DFT results

Compound; Space group; Case; Functional; Remark; Result
adsorbate-free Ru(0001); -; "C atom (in CH3; bonded to 3 H, and to 3 Ru of the surface) of the adsorbed product of the step InMe3 → InMe2* + Me*, adsorbate coverage of 0.99 per nm²"; RPBE ΔSCF on r²SCAN+rVV10 geometries; "not checked against measurements; the product may have lower forms"; C 1s XPS chemical shift vs. gas-phase In(CH3)3 (C bonded to 3 H and In) after adding the surface's pre-adsorption work function -0.28 eV
the asymmetric 33.6° grain boundary (-2 -13 5)/(-3 -3 2) (Σ33) in fcc Cu; -; -; r2SCAN; not checked against measurements; grain boundary energy (γ_gb) 1.09 J/m^2
gas-phase reaction Ga(iPr)Cl2 → GaCl2 + iPr; -; -; PBE0-D3(BJ); -; "length of the Ga-C bond to the dissociating ligand before dissociation 1.958 angstrom; summed Wiberg-Mayer bond order to the departing ligand 0.85; reciprocal of the compliance constant of the bond that breaks 221 N/m; Σq_Bader over the atoms of the leaving ligand, reactant state -0.26 e; ΔE_elec for dissociation into unrelaxed fragments 312 kJ mol⁻¹"
isolated neutral Pd–Cd diatomic system; -; lowest electronic state found, relative to the separated-atom limit; scalar-relativistic LDA; not checked against measurements; "E_int at R = 0.35 Å 8582.1 eV; E_int at R = 0.4 Å 5893.9 eV; E_int at R = 0.45 Å 4234.2 eV; E_int at R = 0.5 Å 3141.3 eV; E_int at R = 0.6 Å 1790.0 eV; E_int at R = 0.7 Å 1019.1 eV"
nickel monoaluminide; Pm-3m; aluminum-site vanadium; LAK + defect scattering theory; not checked against measurements; residual resistivity per atomic percent in the dilute limit 9.99 μΩ cm per at.%
borophosphosilicate glass with three B and two P to 14 Si (modelled as Si28B6P4O75); -; reaction Si-O + H2O → Si-OH + H-O of one molecule with one Si-O bond, at one 1.62 Å bond picked as typical, with the attacked Si bonded to 4 O, and the leaving O to 2 Si at an angle of 143° to the bond; r²SCAN+rVV10; the glass is a bond-switching model; "ΔZPE of the pre-reaction complex (vs. free molecule + bare glass) 0.09 eV; ΔZPE of reaction (vs. free molecule + bare glass) 0.10 eV"
a-InGaZnO₄ at a low density of 4.75 g/cm³; -; "O atom (bonded to 1 In and 2 Ga; 3.76 Å from the defect) at interstitial H (charge +1; as a hydroxyl; nearest metals In at 2.5 Å, In at 2.5 Å, Zn at 2.6 Å, In at 2.7 Å and In at 2.7 Å)"; r2SCAN; "not checked against measurements; a learned potential made the glass; without the cell's charged background, about 0.2 eV higher per unit of positive charge; with the core hole its sign may differ"; "O 1s BE shift (initial state only) vs. mean O BE of the defect-free film 0.82 eV; initial-state ΔBE(O 1s) vs. the same atom without the defect 0.16 eV"
OH-terminated amorphous SiO₂ (4.1 OH nm⁻²); -; "band of the symmetric N-C stretch of CH3 bonded to N (mixed with the rock of CH3 bonded to N; one mode per cell) at the reacting site after the step O-H* + SiMe3(NMe2) → O-SiMe2(NMe2)* + CH4, A_cell = 1.5 nm²"; r²SCAN+rVV10; "not checked against measurements; one small patch, and a learned potential made the glass; noisy force constants; the product may have lower forms"; IR intensity per cell with the field normal to the surface 0.7 km/mol
a-SiN:H ([H] = 20 at.%, cell composition Si₄₄N₆₂H₂₆); -; one NO molecule; PBE0-D3(BJ) on r²SCAN+rVV10 geometries; "not checked against measurements; the glass is a bond-switching model; the search can miss sites where the gas takes an electron or reacts; in some cells a lower site may be missing"; E(host + gas) − E(host) − E(free gas) at the most stable site (median of 5 cells) -0.05 eV
hexagonal lanthanum(III) oxide; -; lanthanum-site titanium; DD-RSH-CAM; this method missed its lab check on levels; emission FWHM at 300 K for hole capture in charge state 0 0.85 eV
amorphous gallium zinc oxide (1:2 Ga:Zn) with one O replaced by N; -; on O site, pre-defect bond distances 1.87 Å to Ga and 1.99/2.20/2.21 Å to Zn; r2SCAN; "a learned potential made the glass; not checked against measurements, and a related check on crystals missed; a single hole may be bound too weakly; one site in one model; the holes would rather be in the valence band"; correlation energy U including structural relaxation 0.96 eV
zinc-blende InP; F-43m; B on In's site next to a vacancy of In, in the lowest form on its migration path; PBEsol; the same calculation in r2SCAN missed its lab check; "defect relaxation volume in charge state -3 at E_F = E_VBM -60.1 Å3; relaxation volume in charge state -3 with the Fermi level at the conduction band minimum -98.7 Å3"